Computed values

According to PBEsol ΔSCF on r2SCAN geometries, a Pt atom (bonded to 1 N at 2.04 Å and 7 Pt at 2.66 to 2.96 Å; bonded to the added N; in the electrode's outer plane) at interstitial N (1.2 Å outside the electrode's outer plane) in a stack of m-HfO2(010) sandwiched by Pt(111) electrodes (remark: atoms' shifts narrowly missed their lab check; one small model of the interface) has a Pt 4f CLS vs. the same atom with the defect absent of 0.56 eV, a Pt 4f core-level shift in the initial-state approximation, with respect to the same atom in the absence of the defect of 0.67 eV and a final-state contribution to the Pt 4f core-level shift relative to the same atom without the defect of -0.11 eV.